Compound  Space group  Theory  Average volume per atom [Å^3/atom]
tetragonal Ba2PtGaAl2 intermetallic  No. 99  r2SCAN  27.7
Sr2Au4AlGe3  P-4m2  r2SCAN  21.3